Calculated properties

intermetallic RuPt (No. 187) by SevenNet-l3i5 (machine-learned potential) -> atomic volume 15 Å³/atom
LaRhPdSi2 (I-4m2), (100) surface, 6.2 Å film by PBEsol -> surface energy 1.6 J/m²
D019 WIr3, iridium-site zinc, site fraction 1/18 by HSE06 -> DOS within ~0.4 eV of EF 0.425 states/eV per atom
MgIn7La4Pt2Li2 (No. 1) by HSEsol -> calculated VBM–CBM gap 0.0 eV
phenacite-type germanium nitride, germanium-site nickel, with 8.33% nickel by r2SCAN -> total spin moment per cell 4 μ_B, largest local magnetic moment (spin contribution) 1.853 μ_B
Zn5Se3Te2 (R3m) by SCAN+rVV10 (remark: doubtful: it includes the strain energy of another functional's geometry) -> heat of formation -0.6 eV/atom
AgGaSeTe (I212121), P substituting for Te, 1 in 8 by r2SCAN -> a-axis lattice constant 6.050 angstrom, unit cell dimension b 6.219 angstrom, unit-cell edge length c 11.50 angstrom, average nearest-neighbor distance at the 4-coordinate dopant site 2.373 angstrom, lattice volume change on a per-atom basis -2.374 %
YPdAs (yttrium palladium arsenide) (No. 186), (11-20)-oriented surface, d_slab = 6.4 Å by r2SCAN -> average nearest-neighbor distance 2.628 angstrom, slab thickness between the outermost nuclei 4.766 angstrom, shortest interatomic distance d_min 2.479 angstrom